When Br6CsLi2Tl [P1, #1] is calculated with r2SCAN+rVV10, the Cs-site Vzz is 6.41 ×10²¹ V/m², the asymmetry parameter η of the Cs EFG tensor is 0.18, the size of the Cs NMR quadrupolar coupling CQ is 0.532 MHz, the frequency of the uppermost Cs NQR line is 0.114 MHz, the Tl-site Vzz is -7.27 ×10²¹ V/m² and the asymmetry parameter η of the Tl EFG tensor is 0.79.

We ran r2SCAN on CuFe2Rh3 [P-3m1, #164] and found that its Cu-site Vzz is 0.21 ×10²¹ V/m², its asymmetry parameter η of the Cu EFG tensor is 0.00, its size of the Cu NMR quadrupolar coupling CQ is 1.12 MHz and its frequency of the uppermost Cu NQR line is 0.561 MHz.

When Na5YW4O16 [I41/a] is calculated with r2SCAN, the Y-site Vzz is -2.02 ×10²¹ V/m², the asymmetry parameter η of the Y EFG tensor is 0.00, the W-site Vzz is -17.5 ×10²¹ V/m² and the asymmetry parameter η of the W EFG tensor is 0.18.

When BiFeMnO6Sr [R3, #146] is calculated with r2SCAN+U, the Fe-site Vzz is 1.69 ×10²¹ V/m² and the asymmetry parameter η of the Fe EFG tensor is 0.00.

When Pd2Y [Cmcm, #63] is calculated with r2SCAN, the Y-site Vzz is 1.95 ×10²¹ V/m² and the asymmetry parameter η of the Y EFG tensor is 0.40.

When CrNa4S8Y3 [R-3m, #166] is calculated with r2SCAN, the Y-site Vzz is 3.15 ×10²¹ V/m², the asymmetry parameter η of the Y EFG tensor is 0.27, the Cr-site Vzz is -0.60 ×10²¹ V/m², the asymmetry parameter η of the Cr EFG tensor is 0.00, the size of the Cr NMR quadrupolar coupling CQ is 2.17 MHz and the frequency of the uppermost Cr NQR line is 1.08 MHz.

We ran r2SCAN on Ca2GaZn5 [Cmcm, #63] and found that its Ga-site Vzz is 4.66 ×10²¹ V/m², its asymmetry parameter η of the Ga EFG tensor is 0.28, its size of the Ga NMR quadrupolar coupling CQ is 19.3 MHz and its frequency of the uppermost Ga NQR line is 9.77 MHz.

When C8H24As6BiN2RbS12 [R-3, #148] is calculated with r2SCAN+rVV10, the N-site Vzz is -0.45 ×10²¹ V/m², the asymmetry parameter η of the N EFG tensor is 0.00, the size of the N NMR quadrupolar coupling CQ is 0.221 MHz and the frequency of the uppermost N NQR line is 0.166 MHz.

We ran r2SCAN+rVV10 on Li2BaI4 [I-42d] and found that its Li-site Vzz is -0.055 ×10²¹ V/m², its asymmetry parameter η of the Li EFG tensor is 0.80, its size of the Li NMR quadrupolar coupling CQ is 0.053 MHz, its frequency of the uppermost Li NQR line is 0.029 MHz, its Ba-site Vzz is 5.63 ×10²¹ V/m² and its asymmetry parameter η of the Ba EFG tensor is 0.00.

We ran r2SCAN on F12Hg3NaRb4 [Im-3m, #229] and found that its Rb-site Vzz is -1.34 ×10²¹ V/m², its asymmetry parameter η of the Rb EFG tensor is 0.00, its size of the Rb NMR quadrupolar coupling CQ is 4.33 MHz, its frequency of the uppermost Rb NQR line is 2.17 MHz and its Na-site Vzz is 0.00 ×10²¹ V/m².

We ran r2SCAN+U+rVV10 on Ca2PbFeCl8 [P2/m] and found that its Ca-site Vzz is -0.67 ×10²¹ V/m², its asymmetry parameter η of the Ca EFG tensor is 0.79, its size of the Ca NMR quadrupolar coupling CQ is 0.666 MHz, its frequency of the uppermost Ca NQR line is 0.133 MHz, its Pb-site Vzz is 10.3 ×10²¹ V/m² and its asymmetry parameter η of the Pb EFG tensor is 0.33.

We ran r2SCAN+rVV10 on Li2ScTe4Y [P2/m, #10] and found that its Y-site Vzz is -0.61 ×10²¹ V/m², its asymmetry parameter η of the Y EFG tensor is 0.19, its Sc-site Vzz is -0.45 ×10²¹ V/m², its asymmetry parameter η of the Sc EFG tensor is 0.27, its size of the Sc NMR quadrupolar coupling CQ is 2.40 MHz and its frequency of the uppermost Sc NQR line is 0.511 MHz.

We ran r2SCAN on Al5Ba3InSr2 [P-6m2, #187] and found that its Sr-site Vzz is 1.51 ×10²¹ V/m², its asymmetry parameter η of the Sr EFG tensor is 0.00, its size of the Sr NMR quadrupolar coupling CQ is 11.1 MHz and its frequency of the uppermost Sr NQR line is 1.85 MHz.

When K4HfSe4 [P42/nmc] is calculated with r2SCAN+rVV10, the K-site Vzz is -0.90 ×10²¹ V/m², the asymmetry parameter η of the K EFG tensor is 0.91, the size of the K NMR quadrupolar coupling CQ is 1.31 MHz, the frequency of the uppermost K NQR line is 0.743 MHz, the Hf-site Vzz is 0.38 ×10²¹ V/m² and the asymmetry parameter η of the Hf EFG tensor is 0.00.

When InIr2Mg2 [Immm, #71] is calculated with r2SCAN, the Mg-site Vzz is -1.51 ×10²¹ V/m², the asymmetry parameter η of the Mg EFG tensor is 0.55, the size of the Mg NMR quadrupolar coupling CQ is 7.25 MHz, the frequency of the uppermost Mg NQR line is 2.07 MHz, the In-site Vzz is 31.6 ×10²¹ V/m² and the asymmetry parameter η of the In EFG tensor is 0.68.

When Mg12Zn2In5 [C2/m] is calculated with r2SCAN, the Zn-site Vzz is 2.13 ×10²¹ V/m², the asymmetry parameter η of the Zn EFG tensor is 0.64, the size of the Zn NMR quadrupolar coupling CQ is 6.29 MHz and the frequency of the uppermost Zn NQR line is 1.77 MHz.

When Ba2InMoO6 [I4/mmm, #139] is calculated with r2SCAN+U, the Ba-site Vzz is -3.89 ×10²¹ V/m², the asymmetry parameter η of the Ba EFG tensor is 0.00, the size of the Ba NMR quadrupolar coupling CQ is 22.2 MHz, the frequency of the uppermost Ba NQR line is 11.1 MHz, the In-site Vzz is 4.71 ×10²¹ V/m² and the asymmetry parameter η of the In EFG tensor is 0.00.

We ran r2SCAN on Y5Pd4In [P4/mmm] and found that its In-site Vzz is -9.18 ×10²¹ V/m², its asymmetry parameter η of the In EFG tensor is 0.00, its size of the In NMR quadrupolar coupling CQ is 171 MHz and its frequency of the uppermost In NQR line is 28.6 MHz.

We ran r2SCAN on CaIrO4 [P2_1, #4] and found that its Ca-site Vzz is 4.50 ×10²¹ V/m², its asymmetry parameter η of the Ca EFG tensor is 0.55, its size of the Ca NMR quadrupolar coupling CQ is 4.44 MHz and its frequency of the uppermost Ca NQR line is 0.922 MHz.

When Mg3Pd4 [R-3] is calculated with r2SCAN, the Mg-site Vzz is -0.26 ×10²¹ V/m², the asymmetry parameter η of the Mg EFG tensor is 0.13, the size of the Mg NMR quadrupolar coupling CQ is 1.27 MHz and the frequency of the uppermost Mg NQR line is 0.380 MHz.

When Tl3InSb2Se6 [C2/m] is calculated with r2SCAN+rVV10, the In-site Vzz is 1.10 ×10²¹ V/m², the asymmetry parameter η of the In EFG tensor is 0.62, the size of the In NMR quadrupolar coupling CQ is 20.6 MHz, the frequency of the uppermost In NQR line is 3.33 MHz, the Sb-site Vzz is 0.31 ×10²¹ V/m² and the asymmetry parameter η of the Sb EFG tensor is 0.54.

When Sr2Mg4Au3Zn [P-4m2] is calculated with r2SCAN, the Sr-site Vzz is 1.30 ×10²¹ V/m², the asymmetry parameter η of the Sr EFG tensor is 0.10, the size of the Sr NMR quadrupolar coupling CQ is 9.59 MHz and the frequency of the uppermost Sr NQR line is 1.60 MHz.

When Al3CuY3 [C2/m, #12] is calculated with r2SCAN, the Cu-site Vzz is 2.17 ×10²¹ V/m², the asymmetry parameter η of the Cu EFG tensor is 0.33, the size of the Cu NMR quadrupolar coupling CQ is 11.5 MHz and the frequency of the uppermost Cu NQR line is 5.87 MHz.

When FeMnZn6 [P4/mmm, #123] is calculated with r2SCAN, the Mn-site Vzz is -0.24 ×10²¹ V/m², the asymmetry parameter η of the Mn EFG tensor is 0.00, the size of the Mn NMR quadrupolar coupling CQ is 1.90 MHz, the frequency of the uppermost Mn NQR line is 0.571 MHz, the Fe-site Vzz is -2.74 ×10²¹ V/m² and the asymmetry parameter η of the Fe EFG tensor is 0.00.

When C4H8N2OS [P2_1/c, #14] is calculated with r2SCAN+rVV10, the O-site Vzz is -14.9 ×10²¹ V/m², the asymmetry parameter η of the O EFG tensor is 0.18, the size of the O NMR quadrupolar coupling CQ is 9.24 MHz, the frequency of the uppermost O NQR line is 2.75 MHz, the S-site Vzz is 20.5 ×10²¹ V/m² and the asymmetry parameter η of the S EFG tensor is 0.68.

When OsTaZr [Imma, #74] is calculated with r2SCAN, the Zr-site Vzz is 5.76 ×10²¹ V/m², the asymmetry parameter η of the Zr EFG tensor is 0.41, the size of the Zr NMR quadrupolar coupling CQ is 24.5 MHz, the frequency of the uppermost Zr NQR line is 7.14 MHz, the Ta-site Vzz is 15.1 ×10²¹ V/m² and the asymmetry parameter η of the Ta EFG tensor is 0.89.

When B2BaH6 [R3m, #160] is calculated with r2SCAN+rVV10, the Ba-site Vzz is 8.30 ×10²¹ V/m², the asymmetry parameter η of the Ba EFG tensor is 0.00, the size of the Ba NMR quadrupolar coupling CQ is 47.4 MHz and the frequency of the uppermost Ba NQR line is 23.7 MHz.

When PdSb3Sr2 [Pmm2, #25] is calculated with r2SCAN+rVV10, the Pd-site Vzz is -8.51 ×10²¹ V/m², the asymmetry parameter η of the Pd EFG tensor is 0.65, the size of the Pd NMR quadrupolar coupling CQ is 136 MHz and the frequency of the uppermost Pd NQR line is 38.1 MHz.

When Nb2PdRu [P4/mmm, #123] is calculated with r2SCAN, the Nb-site Vzz is -0.50 ×10²¹ V/m², the asymmetry parameter η of the Nb EFG tensor is 0.00, the size of the Nb NMR quadrupolar coupling CQ is 3.91 MHz, the frequency of the uppermost Nb NQR line is 0.651 MHz, the Ru-site Vzz is 7.64 ×10²¹ V/m² and the asymmetry parameter η of the Ru EFG tensor is 0.00.

We ran r2SCAN on Ge2RhZr6 [P-62m, #189] and found that its Rh-site Vzz is 17.8 ×10²¹ V/m², its asymmetry parameter η of the Rh EFG tensor is 0.00, its Ge-site Vzz is 5.31 ×10²¹ V/m², its asymmetry parameter η of the Ge EFG tensor is 0.00, its size of the Ge NMR quadrupolar coupling CQ is 25.2 MHz and its frequency of the uppermost Ge NQR line is 4.20 MHz.

We ran r2SCAN on AlMnPd3 [Cmcm, #63] and found that its Mn-site Vzz is 0.64 ×10²¹ V/m², its asymmetry parameter η of the Mn EFG tensor is 0.61, its size of the Mn NMR quadrupolar coupling CQ is 5.12 MHz, its frequency of the uppermost Mn NQR line is 1.44 MHz, its Al-site Vzz is 0.36 ×10²¹ V/m² and its asymmetry parameter η of the Al EFG tensor is 0.27.

We ran r2SCAN on AlLa2Pd2 [P4/mbm, #127] and found that its La-site Vzz is 5.84 ×10²¹ V/m², its asymmetry parameter η of the La EFG tensor is 0.86, its size of the La NMR quadrupolar coupling CQ is 29.1 MHz, its frequency of the uppermost La NQR line is 5.74 MHz, its Pd-site Vzz is 13.0 ×10²¹ V/m² and its asymmetry parameter η of the Pd EFG tensor is 0.78.